RbNi3AlO8 (Cm, no. 8) by r2SCAN+rVV10 → formation enthalpy -1.6 eV atom⁻¹